Computed values

| formula | symmetry | theory | calculated band gap [eV] |
|---|---|---|---|
| cubic Cu4InSc | F-43m | TM | 0.00 |